Calculated properties

According to LAK, W2CoPt5 in Amm2 (remark: doubtful: it includes the strain energy of another functional's geometry) has a formation energy referenced to the P63/mmc phases of WCo3 and WPt3 of 28.95 meV atom⁻¹.